First-principles data

## α-Al₂O₃ [#167], carbon substituting for oxygen next to copper in an interstitial position, charge state +1, total spin 1, approximate point group C1
HSE results
spin population summed over all Al atoms: 0.14 electrons
spin population summed over all C atoms: 0.92 electrons
spin population summed over all Cu atoms: 0.54 electrons
spin population summed over all O atoms: 0.41 electrons

## AlN, antimony substituting for nitrogen, defect charge +3, electron spin 3/2, point symmetry close to C_3v
HSE results
remark: the ground state is unsure
spin population summed over all Al atoms: 0.49 electrons
spin population summed over all N atoms: 1.19 electrons
spin population summed over all Sb atoms: 1.32 electrons